| compound | space group | method | result | experiment |
|---|---|---|---|---|
| ordered Mg2Ge0.25Si0.75O4 | Pm, no. 6 | r²SCAN | mass per unit volume 3.44 g/cm3; E_hull (compound itself excluded from the hull) 7 meV/atom; cohesive energy (E_coh) 5.70 eV per atom | - |
| Co3TeO5 | I4/mmm | r²SCAN+U+rVV10 | mass per unit volume 6.38 g/cm3; E_hull (compound itself excluded from the hull) 281 meV/atom; density of states at the Fermi energy 0.24 per eV per atom | - |
| Sr2FeGaAsO3 | P4/nmm, no. 129 | r²SCAN | incompressibility 96 GPa | - |
| Rb2B4O7 | P-1, no. 2 | G0W0 with the Bethe-Salpeter equation (from r²SCAN) | theoretical G0W0+BSE optical gap 6.96 eV; G0W0-BSE energy of the first direct exciton 7.01 eV; theoretical exciton binding energy included in the optical gap 0.98 eV | - |
| Zn2FeScO5 | Pnma, no. 62 | r²SCAN+U | highest magnetic moment on any atom 3.82 Bohr magnetons; magnetization 0.00 T; energetic preference for ferromagnetism over the lowest-lying alternative ordering -131 meV per magnetic atom | - |
| claudetite I (As2O3) | - | HSE06+D3 | theoretical band gap 5.0 eV | band gap = 4.0 eV (monoclinic) |
| NiAlO2 | C2/m, no. 12 | HSE | theoretical direct band gap 1.89 eV; mass per unit volume 4.94 g/cm3; E_hull (compound itself excluded from the hull) 110 meV/atom | - |
| Nb2Fe3Ge | P63/mmc, no. 194 | r²SCAN+rVV10 | cell volume per atom 14 Å³/atom | - |